{"compound": "MnFe2Ge3", "space_group": "Cmmm", "method": "r²SCAN", "spectral width of the hyperbolic region [eV]": 0.00, "C* (CIE L*C*h)": 4, "L* colour parameter": 77.2, "a* (redness/greenness)": -1, "b*": 3, "lowest principal plasma energy [eV]": 2.65}
{"compound": "Pd₇Se₄", "space_group": "P2₁2₁2, No. 18", "method": "r²SCAN", "r2SCAN plasma frequency [eV]": 2.31, "300 K resistivity of 8-nm-wide square nanowires calculated with the r²SCAN functional [μΩ-cm]": 90.6, "r2SCAN electron-phonon resistivity at 77 K in the Ziman approximation [μΩ-cm]": 17.71, "r2SCAN Drude scattering time τ at 300 K [fs]": 9.9, "r2SCAN relative temperature coefficient of the electron-phonon resistivity, d(ln ρ)/dT, at 300 K [% per K]": 0.350, "ratio of the resistivity along the least conductive direction to that along the most conductive": 1.61}
{"compound": "Sn6Se5", "space_group": "C2/m", "system": "(22-1) surface", "method": "r2SCAN+rVV10", "surface energy per unit area [J m-2]": 0.29}
{"compound": "ZrSnF₆", "space_group": "Cmme, No. 67", "method": "r2SCAN+rVV10, averaged at 300 K", "average hole effective mass [m0]": 1.73}
{"compound": "BaMg₄Ag", "space_group": "Pmma, No. 51", "method": "r²SCAN", "volume per atom [Å3/atom]": 27.8}
{"compound": "NdMgCu4", "space_group": "F-43m", "method": "r²SCAN", "spectral width of the hyperbolic region [eV]": 0.00, "C* (CIE L*C*h)": 7, "L* colour parameter": 82, "a* (redness/greenness)": 2, "b*": 7, "lowest principal plasma energy [eV]": 4.39}
{"compound": "C49 TiSi₂", "space_group": "Cmcm, No. 63", "method": "r2SCAN, with independent particles", "imaginary refractive index k of the film at 193 nm": 3.18, "n (film, λ = 193 nm)": 1.87, "thickness for OD 3 at 193 nm [nm]": 33}
{"compound": "β-SrAl₂O₄", "space_group": "P6₃, No. 173", "method": "r²SCAN", "κL along a at 300 K (BTE, r2SCAN) [W m-1 K-1]": 1.40, "lattice thermal conductivity along the b axis at 300 K (BTE, r2SCAN) [W m-1 K-1]": 1.40, "lattice thermal conductivity κL in the c direction at 300 K from the phonon BTE with the r2SCAN functional [W m-1 K-1]": 1.99, "cutoff MFP giving half of the total lattice thermal conductivity at 300 K by the BTE with the r2SCAN meta-GGA [nm]": 2.2, "isotropic average of the lattice thermal conductivity tensor at 300 K without isotopic disorder (phonon Boltzmann equation, r2SCAN meta-GGA) [W m-1 K-1]": 1.61, "proportion of heat-carrying phonon scattering due to four-phonon interactions in an r2SCAN BTE calculation at 300 K [%]": 13.8}
{"compound": "(001) Ho₄MgS₇ surface", "space_group": "C2/m, No. 12", "method": "r2SCAN+rVV10", "surface energy per unit area [J m-2]": 0.80}
{"compound": "WAl", "space_group": "P4/nmm", "method": "the Boltzmann equation for a metal (r2SCAN, scaled by Ziman's formula, with PBEsol's spin-orbit correction)", "ρph(77 K) from Ziman's resistivity formula [μΩ-cm]": 2.21}
{"compound": "W₃Mo", "space_group": "Fm3̄m, No. 225", "method": "r²SCAN", "shear modulus [GPa]": 149, "E-modulus [GPa]": 386}
{"compound": "Sc₃Se₂S₂", "space_group": "C2/m, No. 12", "method": "r²SCAN", "product λ⟨ω²⟩ of EPC constant and mean square phonon frequency in r2SCAN, with any SOC correction [meV²]": 153, "logarithmic average phonon frequency ω_log in r2SCAN, including any spin-orbit correction [meV]": 22.3}
{"compound": "Cs₂Te₃", "space_group": "Cmc2₁, No. 36", "method": "HSEsol", "theoretical minimum direct energy gap [eV]": 1.29, "theoretical energy gap including spin-orbit interaction [eV]": 1.12, "ρ [g cm⁻³]": 4.91, "ΔE vs. competing phases [meV atom⁻¹]": -28}
{"compound": "B2 RuAl", "method": "Meep, on r2SCAN", "contrast of the reticle's dense line/space pattern [%]": 99.8, "mask-induced best-focus difference between two pitches [nm]": 15.8}
{"compound": "(041) ZrGeTe₄ surface", "space_group": "Cmc2₁, No. 36", "method": "r2SCAN+rVV10", "surface energy per unit area [J m-2]": 0.27}
{"compound": "LaMn2Si2", "space_group": "I4/mmm", "system": "transition: Néel", "method": "r²SCAN", "magnetic disordering energy [meV per spin]": 106, "fraction of the local moment magnitude retained in the spin-disordered state [%]": 100, "pressure difference Δp (magnetically disordered minus ordered) [GPa]": 0.4}
{"compound": "Mg₃Al₂N₄", "space_group": "C2/c, No. 15", "method": "HSE", "highest principal lattice thermal conductivity at 300 K from the Peierls–Boltzmann equation with the HSE06 hybrid functional [W m-1 K-1]": 10.61, "HSE06 isotope effect P = κ_pure/κ_nat − 1 on the lattice thermal conductivity at 300 K [%]": 0.94}
{"compound": "Sr₃P₄", "space_group": "Fdd2, No. 43", "method": "r²SCAN", "κL along a at 300 K (BTE, r2SCAN) [W m-1 K-1]": 2.39, "lattice thermal conductivity along the b axis at 300 K (BTE, r2SCAN) [W m-1 K-1]": 2.03, "lattice thermal conductivity κL in the c direction at 300 K from the phonon BTE with the r2SCAN functional [W m-1 K-1]": 2.58, "cutoff MFP giving half of the total lattice thermal conductivity at 300 K by the BTE with the r2SCAN meta-GGA [nm]": 43.2, "isotropic average of the lattice thermal conductivity tensor at 300 K without isotopic disorder (phonon Boltzmann equation, r2SCAN meta-GGA) [W m-1 K-1]": 2.34, "proportion of heat-carrying phonon scattering due to four-phonon interactions in an r2SCAN BTE calculation at 300 K [%]": 5.8}
{"compound": "Fe5Co2", "space_group": "R-3m", "method": "r2SCAN+rVV10", "largest atomic magnetic moment [μ_B]": 2.99, "magnetisation μ0M [T]": 2.53, "absolute DOS spin polarization at EF [%]": 8, "energetic preference for ferromagnetism over the lowest-lying alternative ordering [meV per magnetic atom]": 199}
{"compound": "Hf₃Ni₃Sb₄", "space_group": "I4̄3d, No. 220", "method": "r²SCAN", "B0 [GPa]": 134}
{"compound": "V3PN", "space_group": "Cmcm", "method": "r2SCAN, with independent particles", "imaginary refractive index k of the film at 365 nm": 2.63, "n (film, λ = 365 nm)": 2.18}
{"compound": "(010) BaPtZn₂ surface", "space_group": "Cmcm, No. 63", "method": "r²SCAN", "vacuum work function [eV]": 1.96}
{"compound": "CsCl-type FeRh", "measured": "ordered moment 3.2 μB (CsCl type, for Fe, antiferromagnetic phase, neutron diffraction), saturation moment per atom 1.85 μB (CsCl-type, polycrystal, 52.0 at.% Rh; high-temperature ferromagnetic phase, extrapolated to 0 K, magnetization)", "method": "r²SCAN", "largest atomic magnetic moment [μ_B]": 3.43, "magnetisation μ0M [T]": 1.92, "absolute DOS spin polarization at EF [%]": 82, "energetic preference for ferromagnetism over the lowest-lying alternative ordering [meV per magnetic atom]": 56}
{"compound": "ilmenite NaBiO₃", "system": "donors: 10, acceptors: 10, bias: 0.3", "method": "Kwant, on bands from r2SCAN with spin-orbit coupling", "remark": "or more, for an indirect gap, without phonons", "zero-bias tunneling resistance [log₁₀ of Ω cm²]": 5}
{"compound": "TlSbF₆", "space_group": "R3̄m, No. 166", "method": "BSE on r2SCAN", "X-ray linear dichroism (XLD) at the fluorine K edge [Mb]": 0.56, "Bethe-Salpeter exciton binding energy Eb of the first F 1s absorption peak [eV]": 3.9}
{"compound": "CsCl-type YbRu", "method": "r²SCAN", "formation energy per atom [eV/atom]": -0.04}
{"compound": "LiRhPb4", "space_group": "I4/mcm", "method": "r2SCAN+rVV10", "total magnetic moment per atom [μ_B/atom]": 0.00}
{"compound": "In₂SeS₂", "space_group": "I4₁md, No. 109", "method": "DD-RSH-CAM with spin-orbit coupling", "theoretical electronic band gap [eV]": 3.38}
{"compound": "(332) NbW₃Mo₂ surface", "space_group": "Imma, No. 74", "method": "r²SCAN", "surface energy per unit area [J m-2]": 3.38}
{"compound": "CdO", "space_group": "Fm-3m", "method": "r²SCAN", "total magnetic moment per atom [μ_B/atom]": 0.00}
{"compound": "(0001) RbK₂TbV₂O₈ surface", "space_group": "P3̄m1, No. 164", "method": "r2SCAN+rVV10", "remark": "4f levels left out", "ionization energy [eV]": 6.26}
{"compound": "LaCr3(BO3)4", "space_group": "R32", "method": "r2SCAN+U, with HSE06's ε∞", "highest zone-centre vibrational frequency including the LO shift [1/cm]": 1451}